1. amorphous InGaZnO4 (cooled at 270 K/ps), O atom (bonded to 3 In and 1 Zn; 3.88 Å from the defect) at interstitial H (charge +1; as a hydroxyl; nearest metals Zn at 2.3 Å, In at 2.6 Å, Ga at 2.6 Å, Zn at 2.7 Å and In at 3.0 Å): LAK on r2SCAN geometries (remark: such values missed their lab check; a learned potential made the glass) ¹⁷O quadrupole coupling constant (C_Q) 3.01 MHz
2. amorphous mixed oxide of indium, gallium and zinc in the atomic proportions 1:1:4, O atom (bonded to 1 In, 1 Ga and 1 Zn; to 1 In, 2 Ga and 1 Zn without the defect; 3.97 Å from the defect) at interstitial H (charge -1; as a hydroxyl; nearest metals Ga at 2.4 Å, Zn at 2.5 Å, Zn at 2.6 Å, Ga at 2.8 Å and Ga at 3.0 Å): LAK on r2SCAN geometries (remark: such values missed their lab check; a learned potential made the glass; it may ionize in a larger cell; metals trap two of the electrons, and in HSE06 such forms are almost never as stable as charge +1) ¹⁷O quadrupole coupling constant (C_Q) 3.54 MHz
3. amorphous mixed oxide of indium, gallium and zinc in the atomic proportions 5:1:3, O atom (bonded to 4 In; to 3 In without the defect; 3.14 Å from the defect) at interstitial H (charge -1; as H on metal; nearest metals In at 1.9 Å, In at 2.1 Å, Ga at 2.2 Å, Zn at 3.0 Å and Zn at 3.1 Å): LAK on r2SCAN geometries (remark: such values missed their lab check; a learned potential made the glass; usually not the lowest form at this charge) ¹⁷O quadrupole coupling constant (C_Q) 2.42 MHz
4. amorphous mixed oxide of indium, gallium and zinc in the atomic proportions 1:1:2, O atom (bonded to 2 In and 2 Zn; 3.53 Å from the defect) at an O vacancy holding two H (charge +2; as one H on metal and a hydroxyl; the missing O was bonded to 1 In and 3 Zn; nearest metals Zn at 2.0 Å, Zn at 2.0 Å, In at 2.1 Å, Zn at 2.4 Å and Zn at 3.6 Å): r2SCAN (remark: such values missed their lab check; a learned potential made the glass) ¹⁷O quadrupole coupling constant (C_Q) -2.53 MHz, EFG asymmetry parameter η 0.43
5. amorphous In-Ga-Zn oxide (In:Ga:Zn = 1:3:6), O atom (bonded to 1 Ga and 2 Zn; 3.24 Å from the defect) at interstitial H (charge +1; as a hydroxyl; nearest metals Zn at 2.5 Å, Zn at 2.5 Å, Zn at 2.5 Å, In at 2.6 Å and Zn at 3.1 Å): r2SCAN (remark: such values missed their lab check; a learned potential made the glass) ¹⁷O quadrupole coupling constant (C_Q) 5.20 MHz, EFG asymmetry parameter η 0.62
6. amorphous mixed oxide of indium, gallium and zinc in the atomic proportions 2:1:1, O atom (neighbours Ga at 1.87 Å (which has 5 O), In at 2.09 Å (4 O), In at 2.19 Å (5 O); 1.52 Å from the defect) at an O vacancy (charge +2; the missing O was bonded to 2 In, 1 Ga and 1 Zn; nearest metals In at 2.1 Å, Zn at 2.4 Å, Ga at 2.4 Å, In at 2.7 Å and In at 3.5 Å): HSE06 on r2SCAN geometries (remark: such values missed their lab check; a learned potential made the glass; the structure isn't a minimum in HSE06) ¹⁷O quadrupole coupling constant (C_Q) 5.16 MHz, EFG asymmetry parameter η 0.57
7. amorphous mixed oxide of indium, gallium and zinc in the atomic proportions 1:4:1, O atom (bonded to 1 In and 2 Ga; 3.85 Å from the defect) at interstitial H (charge -1; as H on metal; nearest metals Ga at 1.6 Å, Zn at 2.5 Å, Ga at 2.7 Å, In at 2.9 Å and In at 3.3 Å): HSE06 on r2SCAN geometries (remark: such values missed their lab check; a learned potential made the glass; usually not the lowest form at this charge) ¹⁷O quadrupole coupling constant (C_Q) 5.81 MHz
8. amorphous mixed oxide of indium, gallium and zinc in the atomic proportions 2:1:3, O atom (bonded to 1 In and 3 Zn; 3.91 Å from the defect) at an O vacancy holding one H (charge +1; as H on metal; the missing O was bonded to 1 In, 2 Ga and 1 Zn; nearest metals Ga at 1.8 Å, Zn at 2.0 Å, Ga at 2.3 Å, In at 2.6 Å and In at 3.3 Å): HSE06 on r2SCAN geometries (remark: such values missed their lab check; a learned potential made the glass; the sign means little, as η is near 1) ¹⁷O quadrupole coupling constant (C_Q) -3.22 MHz
9. a-InGaO (In:Ga = 2:1), O atom (bonded to 2 In and 1 Ga; 3.71 Å from the defect) at an O vacancy holding one H (charge +1; as H on metal; the missing O was bonded to 3 In and 1 Ga; nearest metals In at 2.1 Å, Ga at 2.1 Å, In at 2.4 Å, In at 2.6 Å and In at 3.3 Å): r2SCAN (remark: such values missed their lab check; a learned potential made the glass) ¹⁷O quadrupole coupling constant (C_Q) 5.12 MHz, EFG asymmetry parameter η 0.42
10. a-GaZnO (Ga:Zn = 5:1), O atom (bonded to 3 Ga; 2.94 Å from the defect) at interstitial H (charge -1; as a hydroxyl; nearest metals Ga at 2.4 Å, Ga at 2.4 Å, Zn at 2.9 Å, Ga at 2.9 Å and Ga at 3.3 Å): r2SCAN (remark: such values missed their lab check; a learned potential made the glass; metals trap two of the electrons, and in HSE06 such forms are almost never as stable as charge +1) ¹⁷O quadrupole coupling constant (C_Q) 6.41 MHz, EFG asymmetry parameter η 0.28
11. a-InZnO (In:Zn = 1:3), O atom (bonded to 4 Zn at 1.91 to 2.18 Å), quenched structure 3, no defects: LAK on r2SCAN geometries (remark: such values missed their lab check; a learned potential made the glass) ¹⁷O quadrupole coupling constant (C_Q) 2.52 MHz
12. amorphous In-Ga-Zn oxide (In:Ga:Zn = 1:3:2), O atom (of a hydroxyl; neighbours Zn at 2.13 Å (which has 4 O), In at 2.24 Å (5 O), In at 2.31 Å (5 O); H at 0.974 Å; 0.97 Å from the defect) at interstitial H (charge -1; as a hydroxyl; nearest metals Zn at 2.6 Å, In at 2.6 Å, In at 2.7 Å, Ga at 3.0 Å and Ga at 3.1 Å): HSE06 on r2SCAN geometries (remark: such values missed their lab check; a learned potential made the glass; metals trap two of the electrons, and in HSE06 such forms are almost never as stable as charge +1) ¹⁷O quadrupole coupling constant (C_Q) -5.67 MHz, EFG asymmetry parameter η 0.18
13. amorphous mixed oxide of indium, gallium and zinc in the atomic proportions 5:1:6, O atom (bonded to 1 In, 1 Ga and 1 Zn; 2.96 Å from the defect) at an O vacancy holding one H (charge +1; as H on metal; the missing O was bonded to 1 In, 1 Ga and 1 Zn; nearest metals Ga at 1.8 Å, In at 2.0 Å, Zn at 2.8 Å, In at 3.4 Å and Zn at 3.7 Å): LAK on r2SCAN geometries (remark: such values missed their lab check; a learned potential made the glass) ¹⁷O quadrupole coupling constant (C_Q) 3.64 MHz
14. amorphous mixed oxide of indium, gallium and zinc in the atomic proportions 3:1:2, O atom (neighbours Zn at 1.97 Å (which has 3 O), Zn at 2.00 Å (4 O), Zn at 2.09 Å (4 O), In at 2.10 Å (5 O); 2.43 Å from the defect) at an O vacancy (charge 0; the missing O was bonded to 2 In and 2 Zn; nearest metals Zn at 1.7 Å, In at 2.0 Å, Zn at 2.3 Å, In at 2.5 Å and In at 3.2 Å): r2SCAN (remark: such values missed their lab check; a learned potential made the glass; it may ionize in a larger cell; the sign means little, as η is near 1) ¹⁷O quadrupole coupling constant (C_Q) -2.41 MHz, EFG asymmetry parameter η 0.98
15. amorphous mixed oxide of indium, gallium and zinc in the atomic proportions 2:1:2, O atom (bonded to 1 In, 2 Ga and 1 Zn; 3.40 Å from the defect) at an O vacancy holding two H (charge 0; as two H on metals; the missing O was bonded to 2 In, 1 Ga and 1 Zn; nearest metals Zn at 1.9 Å, In at 2.2 Å, Ga at 2.3 Å, In at 2.6 Å and Zn at 3.1 Å): r2SCAN (remark: such values missed their lab check; a learned potential made the glass; includes a lasting rearrangement of the glass) ¹⁷O quadrupole coupling constant (C_Q) -3.43 MHz, EFG asymmetry parameter η 0.68
16. amorphous mixed oxide of indium, gallium and zinc in the atomic proportions 2:2:1, O atom (bonded to 1 In and 2 Ga; 3.54 Å from the defect) at interstitial H (charge -1; as a hydroxyl; nearest metals Ga at 2.4 Å, In at 2.4 Å, Zn at 2.5 Å, Zn at 2.7 Å and In at 3.1 Å): HSE06 on r2SCAN geometries (remark: such values missed their lab check; a learned potential made the glass; metals trap two of the electrons, and in HSE06 such forms are almost never as stable as charge +1; includes a lasting rearrangement of the glass) ¹⁷O quadrupole coupling constant (C_Q) 5.67 MHz